PBEsol (partly with r²SCAN force constants) + T-matrix and Boltzmann transport predicts that La on Si's site in 4H-SiC (space group P63mc) (4H polytype, quasi-cubic (k) Si site, neutral, 1 unpaired electron, 1e20 defects/cm³) (remark: the same calculation in r2SCAN missed its lab check; leaves out scattering by the defect's spin or reorientation; from a small supercell, whose images affect the defect strongly; the force constants are rough; sensitive to a small gap between the defect's levels) has an average inverse relaxation time for phonon-defect scattering at 2 THz (mass term only) of 1.8 ns⁻¹, an average inverse relaxation time for phonon-defect scattering at 3 THz (mass term only) of 17 ns⁻¹, an average inverse relaxation time for phonon-defect scattering at 4 THz (mass term only) of 180 ns⁻¹, an average inverse relaxation time for phonon-defect scattering at 6 THz (mass term only) of 170 ns⁻¹, an average inverse relaxation time for phonon-defect scattering at 8 THz (mass term only) of 64 ns⁻¹ and an average inverse relaxation time for phonon-defect scattering at 12 THz (mass term only) of 65 ns⁻¹.
r²SCAN + T-matrix and Boltzmann transport gives Cd substituting for Ga (Cd_Ga) in beta-gallium(III) oxide (space group C2/m) (octahedral Ga site, charge -1, no free-carrier scattering, 1e20 defects/cm³) (remark: this method missed its lab check on dopants that give free carriers; the longest shear waves are probably too slow) an average inverse relaxation time for phonon-defect scattering at 1 THz (mass term only) of 0.032 ns⁻¹.